According to r²SCAN, PbCaTi2O6 [P4/mmm, no. 123] has a V/N of 11.8 Å3/atom.

According to GGA-PBE, Li6PbO5 [I4mm, no. 107] has a V/N of 10.3 Å3/atom.